Calculated properties

| Compound | Symmetry | Case | Functional | Remark | Formation energy E<sub>f</sub> [eV] |
|---|---|---|---|---|---|
| GeSi<sub>2</sub>N<sub>4</sub> | Cc, monoclinic | neutral Si<sub>Ge</sub> center, 28-atom supercell, elemental reference states | MACE-MPA-0 (machine-learned potential) | - | -2.49 |
| rock-salt hafnium nitride | Fm-3m, cubic | neutral B<sub>i</sub> center, 32-site supercell, μ_N at the N-rich limit | rev-vdW-DF2 | doubtful: it includes the strain energy of another functional's geometry | 4.06 |
| TiN | I4/mmm | neutral N vacancy, under +3.6% of biaxial strain in the (001) plane, 32-atom cell, Ti-rich | GGA-PBE | - | -0.98 |
| Zr<sub>3</sub>CN<sub>2</sub> | P-3m1, trigonal | neutral V<sub>Zr</sub> center (site 3 of 3), 36-atom supercell, elemental reference states | GGA-PBEsol | - | 3.97 |
| Na2Au2PbGe | Cm | neutral B interstitial, 24-atom cell, from the pure elements | PET-OMAD-S (machine-learned potential) | - | 2.03 |
| Sn<sub>2</sub>S<sub>3</sub>Se | Imm2, orthorhombic | neutral V<sub>S</sub> center (site 2 of 3), 24-atom supercell, elemental reference states | GGA-PBE | - | 1.22 |
| SbTaS2Se2 | P-6m2 | neutral Sb-on-Se antisite, 24-atom cell, from the pure elements | rev-vdW-DF2 | doubtful: it includes the strain energy of another functional's geometry | 1.31 |
| Si<sub>2</sub>CGe | Pmn2<sub>1</sub>, orthorhombic | neutral V<sub>Si</sub> center (4-fold site), 32-atom supercell, elemental reference states | r2SCAN+D3(BJ) | doubtful: it includes the strain energy of another functional's geometry | -0.36 |
| AlIn<sub>3</sub>P<sub>4</sub> | P-43m, cubic | neutral P<sub>i</sub> center, 32-atom supercell, elemental reference states | RPBE | doubtful: it includes the strain energy of another functional's geometry | 3.53 |
| HfZr3O8 | P-42m | neutral Zr vacancy (site 1 of 2), 24-atom cell, from the pure elements | GGA-PBEsol | - | 16.52 |
| Mg<sub>2</sub>Zn<sub>5</sub>O<sub>7</sub> | R3m, rhombohedral | neutral V<sub>Zn</sub> center (site 1 of 5), 42-atom supercell, elemental reference states | PBE+D3 | doubtful: it includes the strain energy of another functional's geometry | 6.11 |
| SnSi<sub>3</sub> | P-4m2, tetragonal | neutral Sn<sub>Si</sub> center (next to 4 Si), 32-site supercell, μ_Sn at the Sn-rich limit | SevenNet-0 (machine-learned potential) | - | 0.65 |
| delafossite CuRhO<sub>2</sub> | R-3m, rhombohedral | neutral V<sub>Cu</sub> center, biaxially strained by +3% in the (0001) plane, supercell of 28 atoms, pure-element chemical potentials | GGA-PBE | doubtful: it includes the strain energy of another functional's geometry | 0.44 |
| In<sub>3</sub>AlN<sub>4</sub> | R3m, rhombohedral | neutral V<sub>N</sub> center (site 3 of 4), 32-atom supercell, elemental reference states | GGA-PBE | - | 1.91 |
| Ge<sub>3</sub>Si<sub>3</sub>N<sub>8</sub> | R3, rhombohedral | neutral V<sub>Ge</sub> center, 28-atom supercell, elemental reference states | GGA-PBE | doubtful: it includes the strain energy of another functional's geometry | 7.54 |
| zinc-blende cadmium sulfide | F-43m, cubic | neutral S<sub>i</sub> center, 32-site supercell, μ_S at the S-rich limit | GGA-PBEsol | - | 1.54 |